CsCl-type HfOs by PBE → density of states within about 0.2 eV of the Fermi level 0.178 states/eV per atom, Drude plasma energy (mean over directions) 4.528 eV, resistivity times mean free path, ρλ (mean over directions) 22.30 10⁻¹⁶ Ω m²
cubic LaTiO3 in Pm-3m, +2.4% biaxial strain in the (001) plane, other dimensions held by WC → density of states within about 0.2 eV of the Fermi level 0.424 states/eV per atom, energy relative to the unstrained cell 19.61 meV/atom, mean in-plane stress, positive in tension 10.04 GPa
Pb2TiBeCa in P4/nmm, #129 by LDA (VWN) → density of states within about 0.2 eV of the Fermi level 0.820 states/eV per atom, spin polarisation near the Fermi level -16.83 %, largest spin moment on one atom 0.751 μB
1T-nickel ditelluride in P$\bar{3}$m1, no. 164 by optB88-vdW → density of states within about 0.2 eV of the Fermi level 0.588 states/eV per atom, mean Fermi velocity 5.358 10⁵ m/s
Ti3PtSi4 in Pm, +1.6% biaxial strain in the (001) plane, other dimensions held by PBEsol → density of states within about 0.2 eV of the Fermi level 0.662 states/eV per atom, mean in-plane stress, positive in tension 5.554 GPa
ScIrSi$_3$ in I4mm, no. 107, uniaxial strain ε = +3% along [110] by PBEsol → density of states within about 0.2 eV of the Fermi level 0.326 states/eV per atom, energy relative to the unstrained cell 4.025 meV/atom, uniaxial stress, positive in tension 2.785 GPa
ZrTiVSi3 in Amm2, +0.75% shear strain between [001] and [010] by AM05 → density of states within about 0.2 eV of the Fermi level 0.478 states/eV per atom, energy relative to the unstrained cell 0.314 meV/atom, shear stress 0.892 GPa
TaZrS$_4$ in P2/m, no. 10, constrained to the TaPtS$_4$ lattice by r²SCAN+rVV10 → density of states within about 0.2 eV of the Fermi level 0.355 states/eV per atom